Calculated properties

Al<sub>2</sub>VO<sub>5</sub> [Cmcm, #63] was studied in r²SCAN+DMFT on the frontier bands at 600 K, paramagnetic, where its gap of the paramagnet by DMFT on the frontier bands equals 2.98 eV and its lasting local moment by DMFT on the frontier bands equals 1 μB.

MgV<sub>2</sub>O<sub>5</sub> [Cmcm, #63] was studied in r²SCAN+DMFT on the frontier bands at 600 K, paramagnetic, where its gap of the paramagnet by DMFT on the frontier bands equals 3.37 eV and its lasting local moment by DMFT on the frontier bands equals 1 μB.